Compound & System & Functional & Remark & Result \\
\hline
oxidation of the Ge-Ge bond in the SiGe cluster model GeH(GeH$_{3}$)(SiH$_{3}$)-GeH$_{3}$ by aqueous H$_{2}$O$_{2}$ & 3 further explicit waters, etchant at 1 mol/L, one-step oxidation & LC-ωPBE-D3(BJ)/SMD//B3LYP-D4 & this method missed its lab check & Gibbs energy of the reactant complex relative to the separated reactants (25 °C) 25.5 kJ/mol; Gibbs energy of the transition state relative to the separated reactants (2 Ge-O bonds form, Ge-Ge breaks, O-O breaks and H transfer, 25 °C) 214.0 kJ/mol; Gibbs energy of the product complex relative to the separated reactants (25 °C) -316.6 kJ/mol \\
cleavage of the Si–Si bond in the Si cluster model Si(OH)$_{3}$-SiH$_{2}$OH by aqueous HF$_{2}$⁻ & 3 further explicit waters, etchant at 1 mol/L, associative path & r²SCAN-D4/SMD//B3LYP-D4 & this method missed its lab check & Gibbs energy of the reactant complex relative to the separated reactants (25 °C) -10.7 kJ/mol; Gibbs energy of the first transition state relative to the separated reactants (Si-F forms and H transfer, 25 °C) 23.8 kJ/mol; Gibbs energy of the first intermediate relative to the separated reactants (adduct, 25 °C) 19.5 kJ/mol; Gibbs energy of the second transition state relative to the separated reactants (Si-Si breaks, 25 °C) 58.0 kJ/mol; Gibbs energy of the second intermediate relative to the separated reactants (with the bond broken and a new group on the center, 25 °C) 25.5 kJ/mol; Gibbs energy of the third transition state relative to the separated reactants (2 H transfers, 25 °C) 20.9 kJ/mol \\
hydrolysis of the Ge-Ge bond in Ge(OH)$_{3}$-GeH$_{3}$ (a cluster model of germanium) in aqueous solution & 3 further explicit waters, in pure water, associative path & LC-ωPBE-D3(BJ)/SMD//B3LYP-D4 & this method missed its lab check & Gibbs energy of the reactant complex relative to the separated reactants (25 °C) 14.8 kJ/mol; Gibbs energy of the first intermediate relative to the separated reactants (adduct, 25 °C) 91.8 kJ/mol; Gibbs energy of the second transition state relative to the separated reactants (Ge-Ge breaks, 25 °C) 169.7 kJ/mol; Gibbs energy of the second intermediate relative to the separated reactants (with the bond broken and a new group on the center, 25 °C) 167.7 kJ/mol; Gibbs energy of the third transition state relative to the separated reactants (2 H transfers, 25 °C) 165.1 kJ/mol; Gibbs energy of the product complex relative to the separated reactants (25 °C) 17.9 kJ/mol \\
aqueous Si–N bond cleavage in SiF$_{3}$-NH$_{2}$ (Si3N4 cluster model) by H2O with the assistance of H$_{3}$PO$_{4}$ & 3 further explicit waters, etchant at 1 mol/L, associative path & PBE0-D3(BJ)/SMD//B3LYP-D4 & this method missed its lab check & Gibbs energy of the reactant complex relative to the separated reactants (25 °C) 29.1 kJ/mol; Gibbs energy of the first intermediate relative to the separated reactants (adduct, 25 °C) 20.4 kJ/mol; Gibbs energy of the second intermediate relative to the separated reactants (adduct, 25 °C) -38.2 kJ/mol; Gibbs energy of the third transition state relative to the separated reactants (Si-N breaks, 25 °C) 10.2 kJ/mol; Gibbs energy of the product complex relative to the separated reactants (25 °C) -63.3 kJ/mol \\
H$_{3}$PO$_{4}$-induced Si–O scission of Si(NHSiH$_{3}$)(OSiH$_{3}$)(OH)-OSiH$_{3}$ (SiON cluster model) in water & 3 further explicit waters, etchant at 1 mol/L, associative path & PBE0-D3(BJ)/SMD//B3LYP-D4 & this method missed its lab check & Gibbs energy of the reactant complex relative to the separated reactants (25 °C) 23.7 kJ/mol; Gibbs energy of the first intermediate relative to the separated reactants (adduct, 25 °C) 0.3 kJ/mol; Gibbs energy of the second intermediate relative to the separated reactants (adduct, 25 °C) 55.2 kJ/mol; Gibbs energy of the third transition state relative to the separated reactants (Si-O breaks, 25 °C) 64.4 kJ/mol; Gibbs energy of the product complex relative to the separated reactants (25 °C) 20.1 kJ/mol \\
aqueous etch step in which H2O cleaves the Ge-Ge bond of Ge(SiH$_{3}$)$_{2}$(OH)-GeH$_{3}$ (cluster model of SiGe) & 3 further explicit waters, in pure water, associative path & ωB97M-V/SMD//B3LYP-D4 & this method missed its lab check & Gibbs energy of the reactant complex relative to the separated reactants (25 °C) 15.9 kJ/mol; Gibbs energy of the first intermediate relative to the separated reactants (adduct, 25 °C) 135.0 kJ/mol; Gibbs energy of the second transition state relative to the separated reactants (Ge-Ge breaks, 25 °C) 145.2 kJ/mol; Gibbs energy of the second intermediate relative to the separated reactants (with the bond broken and a new group on the center, 25 °C) 141.4 kJ/mol; Gibbs energy of the third intermediate relative to the separated reactants (with the bond broken and a new group on the center, 25 °C) 134.8 kJ/mol; Gibbs energy of the product complex relative to the separated reactants (25 °C) 17.1 kJ/mol \\
aqueous hydrolysis of the silicon model compound SiH(SiH$_{3}$)F-SiH$_{3}$ at the Si-Si bond & 3 further explicit waters, in pure water, associative path & ωB97M-V/C-PCM//B3LYP-D4 & this method missed its lab check & Gibbs energy of the reactant complex relative to the separated reactants (25 °C) 17.9 kJ/mol; Gibbs energy of the intermediate relative to the separated reactants (adduct, 25 °C) 82.6 kJ/mol; Gibbs energy of the second transition state relative to the separated reactants (Si-Si breaks and 2 H transfers, 25 °C) 102.5 kJ/mol; Gibbs energy of the product complex relative to the separated reactants (25 °C) -83.9 kJ/mol \\
the aqueous cleavage of the Si-O bond of SiF2-O in the ring SiF2O(SiH2O)3 (a cluster model of SiO2) by water & 3 further explicit waters, in pure water, associative path & ωB97M-V/SMD//B3LYP-D4 & this method missed its lab check & Gibbs energy of the reactant complex relative to the separated reactants (25 °C) 17.3 kJ/mol; Gibbs energy of the first transition state relative to the separated reactants (Si-O forms, 25 °C) 30.1 kJ/mol; Gibbs energy of the first intermediate relative to the separated reactants (adduct, 25 °C) 16.4 kJ/mol; Gibbs energy of the second transition state relative to the separated reactants (H transfer, 25 °C) 17.9 kJ/mol; Gibbs energy of the second intermediate relative to the separated reactants (adduct, 25 °C) 15.6 kJ/mol; Gibbs energy of the third transition state relative to the separated reactants (Si-O breaks and H transfer, 25 °C) 45.4 kJ/mol \\
Mo–O bond cleavage in MoO$_{2}$(OH)-OMoO$_{2}$OH (a cluster model of MoO$_{3}$) by H$_{3}$PO$_{4}$ in aqueous solution & 3 further explicit waters, etchant at 1 mol/L, a path on which the metal first binds the new group & ωB97M-V/C-PCM//B3LYP-D4 & this method missed its lab check; includes the metal's uptake of water; the metal may hold too few waters; forms with a further bridge, which can be much lower, were left out & Gibbs energy of the reactant complex relative to the separated reactants (25 °C) 9.0 kJ/mol; Gibbs energy of the first transition state relative to the separated reactants (Mo-O forms, 25 °C) 27.2 kJ/mol; Gibbs energy of the intermediate relative to the separated reactants (with the bond whole and a new group other than water on the metal, 25 °C) 19.6 kJ/mol; Gibbs energy of the second transition state relative to the separated reactants (Mo-O breaks, 25 °C) 20.6 kJ/mol; Gibbs energy of the product complex relative to the separated reactants (25 °C) 18.8 kJ/mol \\
Ga–P bond cleavage in GaCl$_{2}$(H$_{2}$O)-PH$_{2}$ (a cluster model of GaP) by HF in aqueous solution & 3 further explicit waters, etchant at 1 mol/L, a path on which the metal first binds the new group & ωB97M-V/C-PCM//B3LYP-D4 & this method missed its lab check; includes the metal's uptake of water; the metal may hold too few waters & Gibbs energy of the reactant complex relative to the separated reactants (25 °C) 6.1 kJ/mol; Gibbs energy of the first transition state relative to the separated reactants (Ga-F forms and H transfer, 25 °C) 21.2 kJ/mol; Gibbs energy of the first intermediate relative to the separated reactants (with the bond whole and a new group other than water on the metal, 25 °C) 2.8 kJ/mol; Gibbs energy of the second transition state relative to the separated reactants (H transfer, 25 °C) 39.7 kJ/mol; Gibbs energy of the second intermediate relative to the separated reactants (with the bond whole and a new group other than water on the metal, 25 °C) -15.5 kJ/mol; Gibbs energy of the product complex relative to the separated reactants (25 °C) -23.4 kJ/mol \\
aqueous oxidation of the Si-H bond of SiH(SiH3)2-H (a cluster model of silicon) by H2O2 with NH3 & 3 further explicit waters, etchant at 1 mol/L, its parts already together, multistep oxidation & ωB97M-V/C-PCM//B3LYP-D4 & this method missed its lab check & Gibbs energy of the reactant complex relative to the separated reactants (25 °C) 37.7 kJ/mol; Gibbs energy of the first transition state relative to the separated reactants (Si-O forms, 25 °C) 64.5 kJ/mol; Gibbs energy of the intermediate relative to the separated reactants (adduct, 25 °C) 58.9 kJ/mol; Gibbs energy of the second transition state relative to the separated reactants (H-O forms, Si-H breaks and O-O breaks, 25 °C) 115.4 kJ/mol; Gibbs energy of the product complex relative to the separated reactants (25 °C) -375.5 kJ/mol \\
ethylenediamine-mediated hydrolysis of the Si–O linkage in the SiO$_{2}$ model compound Si(OH)$_{3}$-OSiH$_{3}$ under aqueous conditions & 3 further explicit waters, etchant at 1 mol/L, associative path & ωB97M-V/C-PCM//B3LYP-D4 & this method missed its lab check & Gibbs energy of the reactant complex relative to the separated reactants (25 °C) 3.6 kJ/mol; Gibbs energy of the first transition state relative to the separated reactants (Si-O forms and 2 H transfers, 25 °C) 50.7 kJ/mol; Gibbs energy of the intermediate relative to the separated reactants (adduct, 25 °C) 27.4 kJ/mol; Gibbs energy of the second transition state relative to the separated reactants (Si-O breaks, 25 °C) 53.4 kJ/mol; Gibbs energy of the product complex relative to the separated reactants (25 °C) 12.0 kJ/mol \\
V–O bond cleavage in VO(OH)$_{2}$-OVO(OH)$_{2}$ (a cluster model of V$_{2}$O$_{5}$) by HCl in aqueous solution & 3 further explicit waters, etchant at 1 mol/L, its parts already together, a path on which the metal first binds the new group & r²SCAN-D4/SMD//B3LYP-D4 & this method missed its lab check; includes the metal's uptake of water; the metal may hold too few waters; forms with a further bridge, which can be much lower, were left out & Gibbs energy of the reactant complex relative to the separated reactants (25 °C) 11.4 kJ/mol; Gibbs energy of the first transition state relative to the separated reactants (V-Cl forms and H transfer, 25 °C) 47.9 kJ/mol; Gibbs energy of the intermediate relative to the separated reactants (with the bond whole and a new group other than water on the metal, 25 °C) 34.1 kJ/mol; Gibbs energy of the second transition state relative to the separated reactants (V-O breaks, 25 °C) 50.9 kJ/mol; Gibbs energy of the product complex relative to the separated reactants (25 °C) 19.2 kJ/mol \\
the aqueous oxidation of the Ge-H bond of Ge(GeH3)2(SiH3)-H (a cluster model of SiGe) by HO2⁻ & 3 further explicit waters, etchant at 1 mol/L, one-step oxidation & ωB97M-V/SMD//B3LYP-D4 & this method missed its lab check & Gibbs energy of the reactant complex relative to the separated reactants (25 °C) 12.8 kJ/mol; Gibbs energy of the product complex relative to the separated reactants (25 °C) -327.7 kJ/mol \\
HF/HCl-induced Si–O scission in Si(OSiH$_{3}$)(OH)$_{2}$-OSiH$_{3}$ (a cluster mimicking SiO$_{2}$) in aqueous medium & 3 further explicit waters, etchant at 1 mol/L, its parts already together, associative path & ωB97M-V/C-PCM//B3LYP-D4 & this method missed its lab check & Gibbs energy of the reactant complex relative to the separated reactants (25 °C) 16.6 kJ/mol; Gibbs energy of the first transition state relative to the separated reactants (Si-F forms and 3 H transfers, 25 °C) 62.7 kJ/mol; Gibbs energy of the first intermediate relative to the separated reactants (adduct, 25 °C) 23.6 kJ/mol; Gibbs energy of the second intermediate relative to the separated reactants (adduct, 25 °C) 33.7 kJ/mol; Gibbs energy of the third intermediate relative to the separated reactants (adduct, 25 °C) 31.6 kJ/mol; Gibbs energy of the fourth transition state relative to the separated reactants (Si-O breaks, 25 °C) 32.0 kJ/mol \\
aqueous cleavage of the B-O bond of [B(OH)2F-OSiH3]⁻ (a cluster model of borosilicate glass) by H3PO4 & 3 further explicit waters, etchant at 1 mol/L, dissociative path & LC-ωPBE-D3(BJ)/SMD//B3LYP-D4 & this method missed its lab check & Gibbs energy of the reactant complex relative to the separated reactants (25 °C) -1.1 kJ/mol; Gibbs energy of the first transition state relative to the separated reactants (B-O breaks and H transfer, 25 °C) 38.3 kJ/mol; Gibbs energy of the intermediate relative to the separated reactants (with the bond broken and nothing in its place, 25 °C) 7.9 kJ/mol; Gibbs energy of the second transition state relative to the separated reactants (B-O forms, 25 °C) 33.1 kJ/mol; Gibbs energy of the product complex relative to the separated reactants (25 °C) 0.4 kJ/mol \\